Calculated properties

Compound & Symmetry & Case & Method & Remark & Result \\
\hline
low quartz (SiO2) & - & F_i-H_i, lowest-energy structure taken separately for each charge & DD-r2SCAN & the pair may not be bound; not checked against measurements & minimum principal component of the elastic dipole tensor, charge state -2, Fermi level at the valence band maximum (positive for expansion) 1.1 eV; second-largest principal value of the elastic dipole tensor P_ij at q = -2 with the Fermi level at the valence band edge (positive sign for expansion) 3.1 eV; elastic dipole tensor, max. principal value (q = -2, E_F at VBM, > 0 for expansion) 13.3 eV \\
bixbyite In2O3 & Ia-3 & V_O-V_O, lowest-energy structure taken separately for each charge & DD-r2SCAN & not checked against measurements & minimum principal component of the elastic dipole tensor, charge state +2, Fermi level at the valence band maximum (positive for expansion) -0.2 eV; second-largest principal value of the elastic dipole tensor P_ij at q = +2 with the Fermi level at the valence band edge (positive sign for expansion) 1.9 eV; elastic dipole tensor, max. principal value (q = +2, E_F at VBM, > 0 for expansion) 5.8 eV \\